First-principles data

amorphous InGaZnO4, O atom (bonded to 1 In, 1 Ga and 1 Zn; 2.94 Å from the defect) at an O vacancy (charge +2; the missing O was bonded to 2 In, 1 Ga and 1 Zn; nearest metals In at 2.3 Å, In at 2.3 Å, Zn at 2.5 Å, Ga at 2.9 Å and Ga at 3.2 Å) | r²SCAN (remark: such values missed their lab check; a learned potential made the glass) | NQCC C_Q for ¹⁷O: 4.13 MHz | EFG asymmetry parameter η: 0.15